According to MACE-MPA-0 (machine-learned potential), In2Mg3Ru2 [R-3m] has a bulk modulus B_0 of 79 GPa.